* tetragonal P42/nmc Hf₀.₅Zr₀.₅O₂ with Ga substituting 6.25% of the cation sites and F substituting 3.12% of the anion sites, no applied stress, one SQS realization with cell contents Hf₁₅Zr₁₅Ga₂O₆₂F₂: r2SCAN+rVV10 average effective coordination number of Ga 4.4, average length of bonds to Ga 1.896 Å, average effective coordination number of Hf 6.4, average length of bonds to Hf 2.124 Å, average effective coordination number of Zr 6.6, average length of bonds to Zr 2.144 Å
* wurtzite GaN with Be on 2.08% of the cation sites and O on 2.08% of the anion sites, no applied stress, one SQS realization with cell contents Ga₄₇BeN₄₇O: r2SCAN+rVV10 average effective coordination number of Ga 4.0, average length of bonds to Ga 1.942 Å, average effective coordination number of Be 3.1, average length of bonds to Be 1.737 Å, average effective coordination number of N 4.0, average length of bonds to N 1.937 Å
* (Ca, Hf)-codoped w-GaN with Ca on 25% and Hf on 25% of cation sites, no applied stress, one SQS realization with cell contents Ga₂₄Ca₁₂Hf₁₂N₄₈: r2SCAN+rVV10 average effective coordination number of Ga 3.9, average length of bonds to Ga 1.970 Å, average effective coordination number of Ca 4.0, average length of bonds to Ca 2.317 Å, average effective coordination number of Hf 3.9, average length of bonds to Hf 2.046 Å
* wurtzite Ga0.75Sc0.25N with B on 2.08% of the cation sites, stress-free, one quasi-random Ga35Sc12BN48 cell: r2SCAN+rVV10 average effective coordination number of Ga 4.0, average length of bonds to Ga 1.954 Å, average effective coordination number of Sc 4.0, average length of bonds to Sc 2.074 Å, average effective coordination number of B 3.9, average length of bonds to B 1.655 Å
* zinc blende GaN doped with 33.3% Er on the cation sites, no applied stress, one SQS realization with cell contents Ga₃₂Er₁₆N₄₈: r2SCAN+rVV10 average effective coordination number of Ga 4.0, average length of bonds to Ga 1.972 Å, average effective coordination number of Er 4.0, average length of bonds to Er 2.205 Å, average effective coordination number of N 3.7, average length of bonds to N 2.019 Å
* layered hexagonal (held flat) GaN with Y on 50% of the cation sites, stress-free, one quasi-random Ga24Y24N48 cell: r2SCAN+rVV10 average effective coordination number of Ga 3.5, average length of bonds to Ga 1.990 Å, average effective coordination number of Y 4.6, average length of bonds to Y 2.289 Å, average effective coordination number of N 3.6, average length of bonds to N 2.103 Å
* layered hexagonal (held flat) GaN with Sc on 25% of the cation sites, clamped to the wurtzite phase's (0001) plane at +2% biaxial strain, one quasi-random Ga36Sc12N48 cell: r2SCAN+rVV10 average effective coordination number of Ga 3.3, average length of bonds to Ga 1.910 Å, average effective coordination number of Sc 4.3, average length of bonds to Sc 2.081 Å, average effective coordination number of N 3.4, average length of bonds to N 1.946 Å
* wurtzite-structure GaN with 16.7% of its cation sites occupied by Y, (0001) film, in-plane biaxial strain +2%, a single quasi-random Ga₄₀Y₈N₄₈ configuration: r2SCAN+rVV10 average effective coordination number of Ga 4.0, average length of bonds to Ga 1.976 Å, average effective coordination number of Y 4.1, average length of bonds to Y 2.237 Å, average effective coordination number of N 3.8, average length of bonds to N 1.996 Å
* (Be, Si)-codoped w-GaN with Be on 12.5% and Si on 12.5% of cation sites, no applied stress, one SQS realization with cell contents Ga₃₆Be₆Si₆N₄₈: r2SCAN+rVV10 average effective coordination number of Ga 3.9, average length of bonds to Ga 1.933 Å, average effective coordination number of Si 3.9, average length of bonds to Si 1.771 Å, average effective coordination number of Be 3.8, average length of bonds to Be 1.793 Å
* rock salt GaN with Zn on 4.17% of the cation sites and Zr on 4.17% of the cation sites, stress-free, one quasi-random Ga44Zn2Zr2N48 cell: r2SCAN+rVV10 average effective coordination number of Ga 5.9, average length of bonds to Ga 2.109 Å, average effective coordination number of Zr 6.0, average length of bonds to Zr 2.184 Å, average effective coordination number of Zn 6.0, average length of bonds to Zn 2.195 Å